First-principles data

PBEsol on HSE06 geometries predicts that the V_Si–Liᵢ pair in Si (charge +1, spin 1, about Cs symmetry, nucleus: Si with 3 Si at 2.35 to 2.36 Å, 3.97 Å from the atom with the most spin) has a net spin on the atom (in its Voronoi cell) of -0.007 electrons.